tetragonal Cd4ZnS4Te [I-4m2], (100) face, film thickness 4.1 Å | DFT-PBEsol | theoretical band gap: 1.39 eV
monoclinic KLi2ScSb2 [C2/m] | DFT-HSE06 | theoretical band gap: 0.82 eV
CaPdIn2 [Cmcm], (001) surface, 7.7 Å film | HSE03 | theoretical band gap: 0.00 eV
orthorhombic ScAg2Zn [Cmcm], (001) face, film thickness 6.9 Å | DFT-r2SCAN | theoretical band gap: 0.00 eV
InGaAs2 [R-3m], (11-20) surface, 9.6 Å film | DFT-HSE06 | theoretical band gap: 0.00 eV [experiment: bulk Ga0.5In0.5As (alloy, F-43m): band gap = 0.81 eV]
orthorhombic ordered RbCl0.2I0.8 [Immm], (100) face, film thickness 10.0 Å | DFT-PBEsol | theoretical band gap: 3.57 eV
trigonal RbHgBiBr6 [P312], (11-20) face, film thickness 11.0 Å | DFT-HSE06 | theoretical band gap: 3.87 eV
hexagonal TeAsCl [P6_3mc], sheet, 1-layer slab | HISS | theoretical band gap: 2.66 eV